{"formula": "Al3 Hf1", "sg": "I4/mmm, tetragonal", "case": "free-standing (101) slab, 0.81 nm thick,, D0₂₂ structure, 9 atomic layers, Al-terminated on both faces with the cut 0.90 Å above the next Al layer, 300 K, current along [010]", "xc": "r2SCAN", "remark": "not checked against measurements; partly reconstructed from the ideal cut", "ballistic Landauer conductance per unit width at μ − E_F = -0.2 eV [G₀/nm]": 4.89, "ballistic Landauer conductance per unit width at μ − E_F = -0.1 eV [G₀/nm]": 3.93, "ballistic Landauer conductance per unit width at μ − E_F = +0.1 eV [G₀/nm]": 3.52, "ballistic Landauer conductance per unit width at μ − E_F = +0.2 eV [G₀/nm]": 3.45}
{"formula": "Nb1 Si2", "sg": "P6₂22, hexagonal", "case": "free-standing (0001) slab, 2.2 nm thick,, 10-layer slab at 300 K, current in the [112̄0] direction", "xc": "r2SCAN", "remark": "not checked against measurements", "ballistic Landauer conductance per unit width at μ − E_F = -0.2 eV [G₀/nm]": 10.5, "ballistic Landauer conductance per unit width at μ − E_F = -0.1 eV [G₀/nm]": 10.9, "ballistic Landauer conductance per unit width at μ − E_F = +0.1 eV [G₀/nm]": 9.90, "ballistic Landauer conductance per unit width at μ − E_F = +0.2 eV [G₀/nm]": 9.43}
{"formula": "Ag", "sg": "Fm-3m", "case": "free-standing 0.71 nm thick (111) film, 3 atomic layers, with 6.9 N atoms/nm² adsorbed in an ordered layer on the top face, 300 K, current along [1-21]", "xc": "RPBE on rescaled r2SCAN geometries", "remark": "not checked against measurements", "ballistic electrical conductance per unit transverse length [G₀/nm]": 3.54, "Sharvin conductance per unit area [×10¹⁵ S/m²]": 0.376, "ballistic conductance per area normalized to the bulk value": 0.453, "conductivity ratio σ/σ_bulk assuming equal, constant relaxation times": 0.225, "ballistic conductance relative to the clean film along the same crystal direction": 0.434}
{"formula": "Al2 Sc1", "sg": "Fd3̄m, cubic", "case": "free-standing (100) slab, 1.83 nm thick,, 19 atomic layers, Al-terminated on both faces, 300 K, current along the more conductive in-plane <110> axis", "xc": "RPBE on rescaled r2SCAN geometries", "remark": "not checked against measurements", "ballistic electrical conductance per unit transverse length [G₀/nm]": 8.36, "Sharvin conductance per unit area [×10¹⁵ S/m²]": 0.350, "ballistic conductance per area normalized to the bulk value": 0.657, "conductivity ratio σ/σ_bulk assuming equal, constant relaxation times": 0.463}